Simulation summary

Within r2SCAN, an O atom (bonded to 2 In and 1 Ga; 3.36 Å from the defect) at an O vacancy holding two H (charge +2; as one H on metal and a hydroxyl; the missing O was bonded to 1 In, 1 Ga and 1 Zn; nearest metals Ga at 1.8 Å, In at 2.4 Å, Zn at 2.5 Å, Zn at 3.0 Å and Ga at 3.6 Å) in InGaZnO4 in the amorphous phase (remark: such values missed their lab check; a learned potential made the glass) is found to have an oxygen-17 quadrupolar coupling C_Q of 6.44 MHz and an asymmetry ηQ of the quadrupole coupling tensor of 0.53.